Na2Sb2STe2Se (P1) was studied in DFT-PBEsol, where its compression modulus equals 22 GPa.
Within PET-OMat-S (machine-learned potential), HfRuSn (F-43m) is found to have a compression modulus of 126 GPa.
B2NP (Pmc2_1) was studied in PET-MAD-S 1.6+D3(BJ) (machine-learned potential), where its compression modulus equals 226 GPa.
CaPtGe (Imm2) was studied in SevenNet-0 (machine-learned potential), where its compression modulus equals 76 GPa.
Sc6Zn2CO (Fm-3m) was studied in DFT-PBEsol, where its compression modulus equals 104 GPa.
Within PET-OMAD-S (machine-learned potential), ScInS2 (R3m) is found to have a compression modulus of 50 GPa.
Ga2Al2P3Bi (P3m1) was studied in SevenNet-0 (machine-learned potential), where its compression modulus equals 62 GPa.
YInCu2O4 (P-3m1) (periodic 1/1 multilayer) was studied in DFT-PBEsol, where its compression modulus equals 130 GPa.